DFT results

clean tungsten (110) surface, reaction Hf(MeCp)2Me(OMe) → Hf(MeCp)2(OMe)* + Me* (Hf(MeCp)2Me(OMe) = methoxo(methyl)bis(methylcyclopentadienyl)hafnium) at a full inhibitor layer of aniline (bound by aniline → C6H6N* + ½ H2; 2.7 per nm²), 1.48 nm² cell, gas at 10 Pa by transition-state theory on r2SCAN+rVV10 (remark: not checked against measurements; a product has no bond to the surface, and might desorb; from a constrained structure, not a true saddle; its electronic state is in doubt; the product can fall back, so it assumes a further step that takes 1 s; with estimated vibrations) => log10 of net reaction events per site per second at 150 °C, disregarding competing reactions -41.7, log10 of net reaction events per site per second at 250 °C, disregarding competing reactions -37.0, log10 of net reaction events per site per second at 350 °C, disregarding competing reactions -33.8
amorphous SiO₂ with 4.1 OH/nm², reaction O-[C3H9Si]* + AlHMe2 → O-AlHMe* + [C3H9Si]Me (AlHMe2 = hydridodimethylaluminium) at a full inhibitor layer of (dimethylamino)trimethylsilane (bound by SiMe3(NMe2) + H* → SiC3H9* + C2H7N; 2.8 per nm²), less one molecule per cell,, 1.45 nm² cell, gas at 10 Pa by transition-state theory on ωB97M-V//r2SCAN+rVV10 (remark: not checked against measurements; one patch of a glass that a learned potential made; the slab has a lower form; with estimated vibrations) => log10 of net reaction events per site per second at 150 °C, disregarding competing reactions -10.0, log10 of net reaction events per site per second at 250 °C, disregarding competing reactions -8.3, log10 of net reaction events per site per second at 350 °C, disregarding competing reactions -7.2
pristine TiN(100), reaction Si(nPr)Cl3 → SiC3H7Cl2* + Cl* (Si(nPr)Cl3 = trichloro(propyl)silane), 1.16 nm² cell, gas at 10 Pa by transition-state theory on rev-vdW-DF2//r2SCAN+rVV10 (remark: this method missed its lab check on sticking probabilities; its electronic state is in doubt) => log10 of net reaction events per site per second at 150 °C, disregarding competing reactions -0.6, log10 of net reaction events per site per second at 250 °C, disregarding competing reactions 2.0, log10 of net reaction events per site per second at 350 °C, disregarding competing reactions 1.9, log10 of net reaction events per site per second at 450 °C, disregarding competing reactions 1.2
amorphous HfO₂ with 6.7 OH/nm², reaction [C4H10N]* + HfCl4 → Cl* + [C4H10N]HfCl3 at a full inhibitor layer of butylamine (bound by BuNH2 + OH* → C4H10N* + H2O; 4.2 per nm²), 1.19 nm² cell, gas at 10 Pa by transition-state theory on rev-vdW-DF2//r2SCAN+rVV10 (remark: not checked against measurements; one patch of a glass that a learned potential made; with estimated vibrations) => log10 of net reaction events per site per second at 150 °C, disregarding competing reactions -4.2, log10 of net reaction events per site per second at 250 °C, disregarding competing reactions -3.6, log10 of net reaction events per site per second at 350 °C, disregarding competing reactions -3.2
bare Cu(111), reaction Hf(OiPr)4 → C12H27HfO4* + H* (by C-H scission; Hf(OiPr)4 = tetraisopropoxohafnium) at a full inhibitor layer of butanethiol (bound by BuSH → C4H9S* + ½ H2; 6.1 per nm²), 1.48 nm² cell, gas at 10 Pa by transition-state theory on rev-vdW-DF2//r2SCAN+rVV10 (remark: not checked against measurements; a surface atom is drawn up, over an unknown barrier; from a constrained structure, not a true saddle; the final products' energy is unknown; with estimated vibrations) => log10 of net reaction events per site per second at 150 °C, disregarding competing reactions -38.0, log10 of net reaction events per site per second at 250 °C, disregarding competing reactions -31.5, log10 of net reaction events per site per second at 350 °C, disregarding competing reactions -27.0
clean ruthenium (0001) surface, reaction [C7H7N]H* + Hf(NMe2)4 → [C7H7N]Hf(NMe2)3* + HNMe2 (Hf(NMe2)4 = tetrakis(dimethylamido)hafnium) at a full inhibitor layer of p-toluidine (bound by toluidine → C7H8N* + ½ H2; 1.9 per nm²), 1.57 nm² cell, gas at 10 Pa by transition-state theory on optB88-vdW//r2SCAN+rVV10 (remark: not checked against measurements; with estimated vibrations) => log10 of net reaction events per site per second at 150 °C, disregarding competing reactions -4.7, log10 of net reaction events per site per second at 250 °C, disregarding competing reactions -5.1, log10 of net reaction events per site per second at 350 °C, disregarding competing reactions -5.3
NH₂- and H-passivated Si(100)-(2×1) with one of each on every dimer and the NH₂ groups lined up on a single side of the row, reaction N-H* + HfCl4 → N-HfCl3* + HCl, 1.18 nm² cell, gas at 10 Pa by transition-state theory on r2SCAN+rVV10 (remark: this method missed its lab check on sticking probabilities; the adsorbed by-product has given its proton to another atom; with estimated vibrations) => log10 of net reaction events per site per second at 150 °C, disregarding competing reactions -9.0, log10 of net reaction events per site per second at 250 °C, disregarding competing reactions -4.2, log10 of net reaction events per site per second at 350 °C, disregarding competing reactions -1.7, log10 of net reaction events per site per second at 450 °C, disregarding competing reactions -1.1